First-principles data

With r2SCAN, we obtain for RuSi3Zr [I4mm, no. 107] an incompressibility of 144 GPa.